Simulation summary

| crystal | symmetry | system | functional | remark | result |
|---|---|---|---|---|---|
| o-hafnium dioxide | Pca2_1, No. 29 | substitutional molybdenum on the hafnium site | HSE06 | - | ZPL (e⁻ capture at q = +1) 3.53 eV; reorganization energy for electron capture by the q = +1 defect 1.05 eV; ⟨ħω⟩ (e⁻ capture, initial q = +1) 81 meV; lower bound on the electron–phonon coupling strength (Huang–Rhys S) for electron capture at defect charge +1 13.0; classical energy barrier to non-radiative electron capture by the defect in charge state +1 1.45 eV; PL peak position for radiative electron capture by the +1 charge state 2.47 eV |
| OH⁻-mediated cleavage of the Si–O bond of Si(OH)2-O in cyclic Si(OH)2O(SiH2O), a molecular model of strained SiO2, in water | - | 1 M etchant, 3 more waters treated explicitly, associative channel, distinct from the lowest-lying path found | ωB97M-V/C-PCM//B3LYP-D4 | this method missed its lab check | Gibbs free energy barrier at 25 °C (largest rise from the reactants or any preceding minimum) 45.3 kJ/mol |
| AlZr | Cmcm, No. 63 | V_ZrV_Al | PBEsol | the same calculation in r2SCAN missed its lab check on diffusion in compounds; a lower path may exist | migration barrier along the a axis 0.94 eV; activation energy for diffusion along a (formation + migration), stoichiometric crystal at 300 °C 5.30 eV; migration energy along the b axis 2.08 eV; total diffusion barrier along the b axis including defect formation, at stoichiometry and 300 °C 6.44 eV; Em along c 1.00 eV; Ea of diffusion along [001], formation energy included, stoichiometric material at 300 °C 5.36 eV |
| the gas-phase ligand exchange MoO2I2 + Zn(C2H5)2 → MoO2(C2H5)I + Zn(C2H5)I | - | - | transition-state theory with Eckart tunneling on ωB97M-V//ωB97X-D3(BJ) | not checked against measurements | log10(k∞/cm³ molecule⁻¹ s⁻¹) at 100 °C -17.4; log10(k∞/cm³ molecule⁻¹ s⁻¹) at 200 °C -17.1; log10(k∞/cm³ molecule⁻¹ s⁻¹) at 300 °C -17.0; log10(k∞/cm³ molecule⁻¹ s⁻¹) at 400 °C -16.9 |
| gas-phase dissociative electron attachment e⁻ + MoCp(CO)2(NO) → MoCp(CO)2 + NO⁻ | - | - | r2SCAN-D4//ωB97X-D3(BJ) | not checked against measurements | 0 K thermochemical threshold energy 3.49 eV |
| SiH2I2 adsorbed on the clean m-ZrO2(-111) surface | - | coverage 0.75 per nm², reacted: split into SiH2I (on O and Zr) and I (on Zr), 1 I-Si bond opened | rev-vdW-DF2//r2SCAN+rVV10 | not checked against measurements; other products may be lower | adsorption energy of the reacted state relative to the gas-phase molecule (negative if exothermic) -2.49 eV |
| Al(111) with 0.9×10¹⁴ cm⁻² F adsorbed on the terrace | - | etch step *AlF2 + *F → AlF3(g) (the Al is an adatom, and takes F from the terrace), 1.10 nm² slab cell | r2SCAN+rVV10 | - | zero-point vibrational energy correction to the reaction energy, final state the separated products 0.00 eV |
| adsorption structure of Mo(CO)6 on unterminated cubic TaN(100), distorted | - | molecular adsorption, coverage 0.65 nm⁻² | r2SCAN+rVV10 | a lower magnetic state wasn't used; the thin slab distorts; the surface is metastable, as it has a lower form | min. d(C–Ta), adsorbate C to surface Ta 2.03 Å; min. d(O–Ta), adsorbate O to surface Ta 2.10 Å; largest Δr(Mo–C) upon adsorption 0.241 Å; largest Δr(C–O) upon adsorption 0.139 Å |
| [Zr(C3H2O4)(OH)3(H2O)]⁻ anion in water | - | octahedral, singlet, ligand bound by 2 carboxyl O; ligand, in any protonation state: malonate | B3LYP-D4/C-PCM with 12 explicit outer waters | - | avg. d(Zr–O_carboxyl) 2.168 Å; average Zr–O distance to the hydroxo ligands 2.026 Å; ⟨r(Zr–OH2)⟩ 2.353 Å; nHB donated to outer-shell waters 5; number of HOH···solute hydrogen bonds from the outer waters 6 |
| the gas-phase reaction [Sr(OtBu)2]2 → 2 Sr(OtBu)2 | - | - | a collision-limit estimate on PBE0-D3(BJ) | not checked against measurements | upper bound on log10(k∞/s⁻¹) at 200 °C -6.2; upper bound on log10(k∞/s⁻¹) at 300 °C -1.2; upper bound on log10(k∞/s⁻¹) at 400 °C 2.2 |
| freestanding GaN thin film with (10-10) orientation and 8 cation layers derived from the wurtzite structure (P63mc) | - | unpassivated | LDA on r2SCAN+rVV10 geometries | not checked against measurements | specific surface energy (mean of both faces) 1.91 J m⁻²; E − E_bulk(wurtzite, P63mc) 246.6 meV per cation; vacuum-level difference ΔE_vac between the two sides (absolute value) 0.00 eV |
| free-standing (100)-oriented anatase TiO2 film (I41/amd, 8 cation layers thick) | - | 2×1 supercell, 4 HF adsorbed on each surface per 72 Å² cell | LDA on r2SCAN+rVV10 geometries | not checked against measurements | specific surface energy (mean of both faces, relative to the crystal and free HF at 0 K) -0.50 J m⁻²; ΔE per adsorbed HF with respect to the clean film (negative when adsorption is favored) -1.580 eV |